DFT-r2SCAN predicts that AcGe in Cmcm, orthorhombic has a ΔHf of -0.8 eV/atom.